Simulation summary

Calculations on randomly placed H atoms on C sites in WC in P-6m2 (5.9 per 100 lattice sites, or 12% of the C sites) with GGA-PBEsol yield a mass density of 15.8 g cm⁻³ and a relative volume difference from the pristine crystal with the same number of sites (uncertain by 0.5 percentage points or more) of -0.3 %. Calculations on polar orthorhombic (Pca21) ZrO2 with In on 12.5% of the cation sites and Nb on 12.5% of the cation sites (stress-free, one quasi-random Zr24In4Nb4O64 cell) with r2SCAN+rVV10 yield a ρ of 6.219 g cm⁻³ and an effective frequency of the polar phonons of 297 cm^-1. Calculations on antisite disorder in Mo3Al in Pm-3n (long-range order parameter 0.00, where 1 is ordered and 0 random) with GGA-PBEsol yield a mass density of 8.57 g cm⁻³ and a relative volume difference from the pristine crystal with the same number of sites (uncertain by 0.5 percentage points or more) of 3.2 %. Calculations on Pca21-phase ZrO2 with Ce on 6.25% of cation sites, the Ce dopants taking adjacent cation planes normal to the polar phase's c axis in succession (fully relaxed Zr30Ce2O64 supercell) with r2SCAN+rVV10 yield a ρ of 6.098 g cm⁻³ and an effective frequency of the polar phonons of 296 cm^-1.